Simulation summary

Cu<sub>2</sub>NiCo (P2/m) / DFT (PBEsol) / bulk modulus B 198 GPa
Ba2Sr2RhAu (P-4m2) / HSEsol / computed bandgap energy 0.00 eV
AlSc<sub>2</sub>LaO<sub>6</sub> (R3) / vdW-DF-cx / CBM effective mass 3.38 mₑ
ZnMgSe<sub>2</sub> (Pmc2<sub>1</sub>) / HSEsol / computed bandgap energy 2.78 eV
(100) SnPd<sub>2</sub>Sc<sub>2</sub> surface (P4/mbm), 7.5 Å film / hybrid DFT (HSE06) / density of states N(E) averaged over approximately E<sub>F</sub> ± 0.2 eV 0.353 states/eV per atom
Au<sub>2</sub>NiLa<sub>2</sub> (C2/m) / DFT (PBEsol) / lowest zone-center optical phonon frequency (negative if imaginary) 35.37 cm^-1
TiPt3Se8 (P-3m1), neutral Ti-on-Pt antisite (site 1 of 2), 36-atom cell / r2SCAN+D3(BJ) (remark: doubtful: the average over energy may be far from the value at the Fermi level itself, and can even change the other way) / density of states N(E) averaged over approximately E<sub>F</sub> ± 0.4 eV 0.296 states/eV per atom
Au<sub>2</sub>CoSc<sub>3</sub> (P4/mmm), neutral Sc-on-Co antisite, 24-atom cell / DFT (r2SCAN) / density of states N(E) averaged over approximately E<sub>F</sub> ± 0.4 eV 0.680 states/eV per atom / spin polarization around the Fermi energy -1.04 % / total spin moment per cell 1.196 Bohr magnetons / largest local spin magnetic moment μ<sub>spin</sub> 1.411 Bohr magnetons
(110) Nb<sub>2</sub>TiZr<sub>2</sub>N<sub>5</sub> surface (I4mm), 8.8 Å film / DFT (r2SCAN) / mean nearest-neighbour (NN) spacing 2.152 Å / extent of the slab's atomic coordinates along the surface normal 7.222 Å / shortest interatomic distance 2.005 Å
(001) Ni<sub>4</sub>Co<sub>4</sub>Fe surface (I4/mmm), 6.9 Å film / r2SCAN+rVV10 / density of states N(E) averaged over approximately E<sub>F</sub> ± 0.2 eV 1.000 states/eV per atom / spin polarization around the Fermi energy -71.21 % / largest local spin magnetic moment μ<sub>spin</sub> 3.277 Bohr magnetons
Al<sub>6</sub>Ni<sub>3</sub>NbTa<sub>2</sub> (Cm), neutral missing Al atom (site 4 of 6), 36-atom cell, from the pure elements / DFT (LDA) (remark: doubtful: it includes the strain energy of another functional's geometry) / formation energy E<sub>f</sub> 2.80 eV
Al<sub>3</sub>LaS<sub>6</sub> (R3) / OFR2 (remark: doubtful: the cell and its end members may not have kept one structure) / mixing energy relative to La<sub>2</sub>S<sub>3</sub> and Al<sub>2</sub>S<sub>3</sub> in the R-3c structure 79.13 meV atom⁻¹
Zr3Au3Cu2 (P-62m), (10-10) surface, 17.8 Å film / r2SCAN+D3(BJ)-ATM / surface energy 1.94 J/m2
Cu<sub>2</sub>Na<sub>2</sub>Rb<sub>2</sub>SbP (Pm) / DFT (PBEsol) / E<sub>f</sub> -0.28 eV atom⁻¹
Zn<sub>4</sub>CdMgS<sub>6</sub> (P3m1), neutral missing S atom (site 3 of 6), 36-atom cell, from the pure elements / hybrid DFT (HSE06) / formation energy E<sub>f</sub> 4.07 eV
W<sub>7</sub>Ta (Pm-3), substitutional Zr on the Ta site, 1 in 8 / PET-OMat-S (machine-learned potential) / substitution energy 0.98 eV